Calculated properties

[HSE06 ΔSCF on r2SCAN+rVV10 geometries] hydroxylated m-HfO2(001) slab with 7.6 bridge-bonded OH per nm² of surface, surface O atom (bonded to 2 Hf, and to Si of the adsorbate; 0.7 Å below the adsorbate-free surface's top heavy atom; one of 2 alike) beside the adsorbed product of the step O-H* + Si2Cl6 → O-Si(SiCl3)Cl2* + HCl (SiCl3 = trichlorosilyl), surface coverage 0.95 nm⁻² (remark: its lab check passed, but had no case like this; the product may have lower forms): O 1s BE (vs. E_vac of the adsorbate-free surface, one-point calibration to experiment) = 535.54 eV, O 1s relative binding energy (substrate line set to zero) = 0.23 eV
[HSE06 ΔSCF on r2SCAN+rVV10 geometries] pristine rutile TiO2(110), surface O atom (bonded to H and 2 Ti; level with the adsorbate-free surface's top heavy atom) beside the adsorbed product of the step H2O → OH* + H* (H2O dissociates at a bond to H), surface coverage 0.87 nm⁻² (remark: the product may have lower forms): O 1s BE (vs. E_vac of the adsorbate-free surface, one-point calibration to experiment) = 537.41 eV, O 1s relative binding energy (substrate line set to zero) = 1.27 eV
[PBEsol ΔSCF on r2SCAN+rVV10 geometries] α-cristobalite SiO2(101) with 2.4 OSiMe3 and 2.4 OH per nm², surface O atom (bonded to H and Si, and to Ta of the adsorbate; 3.4 Å below the adsorbate-free surface's top heavy atom) beside intact adsorbed TaF5, coverage 0.61 per nm² (remark: its lab check passed, but had no case like this; one of several forms of this termination): O 1s BE (vs. E_vac of the adsorbate-free surface, one-point calibration to experiment) = 539.13 eV, O 1s relative binding energy (substrate line set to zero) = 1.91 eV
[HSE06 ΔSCF on r2SCAN+rVV10 geometries] hydroxylated α-Al2O3(0001), with 15.3 bridging OH per nm², surface O atom (bonded to 2 Al, and to Hf of the adsorbate; level with the adsorbate-free surface's top heavy atom; O-Al 1.83 to 1.91 Å, O-adsorbate Hf 1.92 Å) beside the adsorbed product of the step O-H* + O-HfCl3* → (O)2HfCl2* + HCl (earlier: HfCl4 binds at O-H and loses Cl as HCl), coverage 0.73 per nm² (remark: its lab check passed, but had no case like this; the product may have lower forms): O 1s BE (vs. E_vac of the adsorbate-free surface, one-point calibration to experiment) = 534.19 eV, O 1s relative binding energy (substrate line set to zero) = 0.03 eV
[PBEsol ΔSCF on r2SCAN+rVV10 geometries] hydroxylated hexagonal (wurtzite) ZnO(10-10) with terminal OH at 3.0, bridging OH at 3.0 and H2O at 3.0 per nm², surface O atom (bonded to H and 3 Zn; donating an H bond to O; 1.7 Å below the adsorbate-free surface's top heavy atom) beside reacted HCOOH (split into CHO2 (on Zn) and H (on O)), surface coverage 0.75 nm⁻² (remark: other products may be lower): O 1s BE (vs. E_vac of the adsorbate-free surface, one-point calibration to experiment) = 536.45 eV, O 1s relative binding energy (substrate line set to zero) = 1.40 eV